Computed values

formula & symmetry & case & theory & remark & result \\
\hline
cubic Sr-Ca-Ag-Bi compound SrCaAgBi & F-43m & Cd_Ag defect, 1 in 8 & PBEsol & doubtful & net magnetic moment of the simulation cell (spin only) 0.185 Bohr magnetons; maximum atom-resolved spin moment 0.024 Bohr magnetons \\
orthorhombic magnesium copper oxide (MgCu2O4) & Imma & neutral Mg_Cu defect (6-fold site), 28-atom cell & HSE06 & doubtful & net magnetic moment of the simulation cell (spin only) 5.001 Bohr magnetons; maximum atom-resolved spin moment 0.924 Bohr magnetons \\
antifluorite Mg2C & - & Co_Mg defect, 1 in 32 & N12 & doubtful: the moment doesn't fit the electron count, so bands are partly filled on this k-mesh & net magnetic moment of the simulation cell (spin only) 2.844 Bohr magnetons; maximum atom-resolved spin moment 1.772 Bohr magnetons \\
MgZn6Se5Te2 & R3m & neutral Zn vacancy (site 2 of 6), 42-atom cell & r2SCAN & doubtful & net magnetic moment of the simulation cell (spin only) 0.222 Bohr magnetons; maximum atom-resolved spin moment 0.042 Bohr magnetons \\
trigonal Ga3In5Te4Se4 & P3m1 & P_Se defect (site 2 of 4), 1 in 12 & r2SCAN+D3(BJ) & doubtful: the moment doesn't fit the electron count, so bands are partly filled on this k-mesh & net magnetic moment of the simulation cell (spin only) 0.556 Bohr magnetons; maximum atom-resolved spin moment 0.138 Bohr magnetons \\
rhombohedral Cu2MnTeO6 & R3 & neutral V_Cu defect (3-fold site), 40-atom cell & r2SCAN & doubtful & net magnetic moment of the simulation cell (spin only) 11 Bohr magnetons; maximum atom-resolved spin moment 2.978 Bohr magnetons \\
ZnSiO3 ilmenite & - & As_Si defect, 1 in 8 & r2SCAN+D3(BJ) & - & net magnetic moment of the simulation cell (spin only) 1 Bohr magnetons; maximum atom-resolved spin moment 0.259 Bohr magnetons \\
C-type Sc2O3 & - & Br_O defect, 1 in 24 & r2SCAN & - & net magnetic moment of the simulation cell (spin only) 1 Bohr magnetons; maximum atom-resolved spin moment 0.160 Bohr magnetons \\
rhombohedral Ba2NH & R3m & C_N defect, 1 in 7 & r2SCAN & - & net magnetic moment of the simulation cell (spin only) 1 Bohr magnetons; maximum atom-resolved spin moment 0.338 Bohr magnetons \\
trigonal InSiTe3 & P-31m & Fe_In defect, 1 in 6 & r2SCAN & - & net magnetic moment of the simulation cell (spin only) 5 Bohr magnetons; maximum atom-resolved spin moment 3.755 Bohr magnetons \\
CsPb2F5 & I4/mmm & O substituting for F (4-fold site), 1 in 20 & r2SCAN & doubtful: the moment doesn't fit the electron count, so bands are partly filled on this k-mesh & net magnetic moment of the simulation cell (spin only) 0.778 Bohr magnetons; maximum atom-resolved spin moment 0.381 Bohr magnetons \\
cristobalite SiO2 & P4_12_12 & Cd_Si defect, 1 in 8 & PBEsol & - & net magnetic moment of the simulation cell (spin only) 2 Bohr magnetons; maximum atom-resolved spin moment 0.310 Bohr magnetons \\
trigonal potassium iridium fluoride (K2IrF6) & P-3m1 & neutral V_F defect, 27-atom cell & r2SCAN+D3(BJ) & - & net magnetic moment of the simulation cell (spin only) 2 Bohr magnetons; maximum atom-resolved spin moment 0.514 Bohr magnetons \\
rhombohedral strontium bismuth selenide (Sr3Bi2Se6) & R-3m & Ge_Bi defect, 1 in 6 & r2SCAN+D3(BJ) & - & net magnetic moment of the simulation cell (spin only) 1 Bohr magnetons; maximum atom-resolved spin moment 0.214 Bohr magnetons \\
cubic sodium hydride (NaH) & Fm-3m & neutral V_H defect, 54-atom cell & PBEsol & - & net magnetic moment of the simulation cell (spin only) 1 Bohr magnetons; maximum atom-resolved spin moment 0.020 Bohr magnetons \\
orthorhombic rubidium manganese sulfide (Rb2Mn3S4) & Ibam & neutral V_Mn defect (site 2 of 2), 36-atom cell & r2SCAN & not the ground state & net magnetic moment of the simulation cell (spin only) 53 Bohr magnetons; maximum atom-resolved spin moment 4.330 Bohr magnetons \\
CuInAl4O8 & F-43m & neutral F interstitial, 28-atom cell & r2SCAN+D4 & - & net magnetic moment of the simulation cell (spin only) 1 Bohr magnetons; maximum atom-resolved spin moment 0.571 Bohr magnetons \\
monoclinic barium lanthanum silver sulfide (BaLaAgS3) & C2/m & neutral La_Ag defect, 36-atom cell & r2SCAN & doubtful: the moment doesn't fit the electron count, so bands are partly filled on this k-mesh & net magnetic moment of the simulation cell (spin only) 1 Bohr magnetons; maximum atom-resolved spin moment 0.168 Bohr magnetons \\
cubic barium iron tantalum oxide (Ba2FeTaO6) & Fm-3m & neutral V_Fe defect, 40-atom cell & PBEsol & not the ground state; doubtful: the moment doesn't fit the electron count, so bands are partly filled on this k-mesh & net magnetic moment of the simulation cell (spin only) 11.64 Bohr magnetons; maximum atom-resolved spin moment 3.095 Bohr magnetons \\
hexagonal tantalum manganese boride (TaMnB4) & P6/mmm & neutral V_B defect, 48-atom cell & HSEsol & doubtful & net magnetic moment of the simulation cell (spin only) 1.424 Bohr magnetons \\
trigonal VW3S7Te & P3m1 & neutral Vac_W defect (site 3 of 3), 36-atom cell & HSE03 & - & net magnetic moment of the simulation cell (spin only) 3.03 Bohr magnetons; maximum atom-resolved spin moment 1.040 Bohr magnetons \\
tetragonal ZrSiO4 & I4_1/amd & Mg_Si defect, 1 in 6 & PBEsol & - & net magnetic moment of the simulation cell (spin only) 1.998 Bohr magnetons; maximum atom-resolved spin moment 0.241 Bohr magnetons \\
tetragonal zircon VBiO4 & I4_1/amd & Si_Bi defect, 1 in 6 & AM05 & - & net magnetic moment of the simulation cell (spin only) 1 Bohr magnetons; maximum atom-resolved spin moment 0.893 Bohr magnetons \\
trigonal barium tantalum oxide (Ba5Ta4O15) & P-3m1 & Zr_Ta defect (3-fold site), 1 in 4 & r2SCAN+D3(BJ)-ATM & - & net magnetic moment of the simulation cell (spin only) 1 Bohr magnetons; maximum atom-resolved spin moment 0.305 Bohr magnetons \\